{"formula": "hydroxylated α-cristobalite SiO2(101) (4.9 OH/nm², single silanols)", "case": "etch step (*CH2)SiF3 + HCl(g) → *CH3 + SiClF3(g) (HCl breaking the last Si-C back bond), 1.63 nm² cell", "xc": "r²SCAN+rVV10", "remark": "not checked against measurements", "adsorption energy of the pre-reaction complex (negative if exothermic) [eV]": -0.44, "ΔE_rxn with reactants and products at infinite separation [eV]": -0.52, "reaction energy ΔEr (free reactants to adsorbed products, desorption excluded) [eV]": -0.73, "desorption energy E_des of the volatile product [eV]": 0.21}